Simulation summary

We ran DFT-HSE06 on SnCaBr4 in C2/m, no. 12 and found that its mean electron mass is 0.55 electron masses.
We ran r2SCAN+D3(BJ) on Bi4Te3 in R-3m, no. 166 (using the Bi4Se3 cell parameters) and found that its mean distance to the nearest neighbour is 3.022 Å and its mean distance from the Te site to its first shell of neighbours is 3.082 Å.
When PtSe5SF2 in P1, no. 1 (using the NiSe5SF2 cell parameters) is calculated with GW (G0W0@r2SCAN), the calculated smallest direct gap is 2.362 eV.
When Sr2ZrNbO6 in I4/m is calculated with DFT-r2SCAN, the density of states within about 0.2 eV of the Fermi level is 0.244 states/eV per atom.